Calculated properties

NaCl-type TlBr by r2SCAN (remark: without LO-TO splitting) -> highest phonon wavenumber at q = 0 (without LO–TO splitting) 56 cm-1; vs experimental value: TlBr (Pm-3m): zone-centre TO phonon 43 cm⁻¹ (infrared reflectivity oscillator fit)
tetragonal Ga<sub>2</sub>AlBN<sub>4</sub> (P-42m) by LDA (remark: without LO-TO splitting) -> highest phonon wavenumber at q = 0 (without LO–TO splitting) 768 cm-1
hexagonal LiSr<sub>2</sub>CuSb<sub>2</sub> (P-6m2) by PET-MAD-S 1.6 (machine-learned potential) (remark: without LO-TO splitting) -> highest phonon wavenumber at q = 0 (without LO–TO splitting) 398 cm-1
tetragonal Mo<sub>2</sub>Si (I4/mcm) by HSE06 (remark: without LO-TO splitting) -> highest phonon wavenumber at q = 0 (without LO–TO splitting) 475 cm-1
cubic Sr<sub>2</sub>PtPd (Fm-3m) by PET-OMAD-S (machine-learned potential) (remark: without LO-TO splitting) -> highest phonon wavenumber at q = 0 (without LO–TO splitting) 139 cm-1
tetragonal Hg<sub>5</sub>S<sub>4</sub>Te (I-4) by r2SCAN (remark: without LO-TO splitting) -> highest phonon wavenumber at q = 0 (without LO–TO splitting) 269 cm-1
tetragonal MgZr<sub>3</sub>Ti<sub>2</sub> (P4/mmm) by PET-OMat-S (machine-learned potential) (remark: without LO-TO splitting) -> highest phonon wavenumber at q = 0 (without LO–TO splitting) 212 cm-1
tetragonal Al<sub>4</sub>Ge (I4/m) by PBEsol (remark: without LO-TO splitting) -> highest phonon wavenumber at q = 0 (without LO–TO splitting) 284 cm-1
tetragonal ScPbO<sub>2</sub>Cl (I4mm) by PBEsol (remark: without LO-TO splitting) -> highest phonon wavenumber at q = 0 (without LO–TO splitting) 510 cm-1
monoclinic TlHfS<sub>2</sub>Cl (P2<sub>1</sub>/m), -1.5% uniaxial strain along [010] by r2SCAN (remark: without LO-TO splitting) -> highest phonon wavenumber at q = 0 (without LO–TO splitting) 338 cm-1
rhombohedral BaRh<sub>2</sub>Sn (R-3m), +1.5% uniaxial strain along [0001] by r2SCAN (remark: without LO-TO splitting) -> highest phonon wavenumber at q = 0 (without LO–TO splitting) 212 cm-1
monoclinic ClF (P2<sub>1</sub>/c) by r2SCAN+D3(BJ) (remark: without LO-TO splitting) -> highest phonon wavenumber at q = 0 (without LO–TO splitting) 692 cm-1